First-principles data

Crystal; Symmetry; Theory; Shear modulus G [GPa]; Young's modulus [GPa]
NaNdS2; R-3m; r2SCAN; 29; 72
YTh5; P-3m1, #164; LDA; 42; 103
LaPt3P; P4/nmm, #129; r2SCAN; 66; 175
Ca2Ti3Ge4; P2_1/c, #14; PBEsol; 61; 150